First-principles data

Tl2ZnGeTe4 (310) (I-42m) by r²SCAN+rVV10 => surface energy γ 0.39 J m-2
Sc3HfSi8 (Pmm2), (013) surface by LDA => surface energy γ 1.69 J m-2
TlNi3S3 (R-3), (0001) surface, no spin by r²SCAN => surface energy γ 0.17 J m-2
TcFe4 (013) (Fmmm) by r²SCAN => surface energy γ 2.68 J m-2
Ag16Mg8Ge7O28(CO4) (I-4), (101) face by r²SCAN (remark: may be polar) => surface energy γ 0.94 J m-2
ScTi2Co3 (001) (P4/mmm) by r²SCAN => surface energy γ 2.18 J m-2
KInSe2 (103) (I-42d) by r²SCAN+rVV10 => surface energy γ 0.49 J m-2
Dy2Rh3Si5 (C2/c), (20-1) surface by r²SCAN => surface energy γ 1.48 J m-2
ZrTiAl (11-20) (P63/mmc) by r²SCAN => surface energy γ 1.75 J m-2
rucklidgeite (PbBi2Te4), (0001) face by r²SCAN+rVV10 => surface energy γ 0.15 J m-2
Sc2MgHg (111) (Fm-3m) by r²SCAN (remark: perhaps lowered by a distortion) => surface energy γ 1.27 J m-2
NbNi4 (100) (Imma), no spin by r²SCAN => surface energy γ 2.50 J m-2
beta-FeB (211) by r²SCAN => surface energy γ 2.41 J m-2
Fe3GaB (001) (C2/m) by r²SCAN => surface energy γ 1.07 J m-2
Hf2AgN (Cmcm), (010) surface by r²SCAN => surface energy γ 1.55 J m-2
rhombohedral FeF3 (11-23) (R-3c) by r²SCAN+U => surface energy γ 0.78 J m-2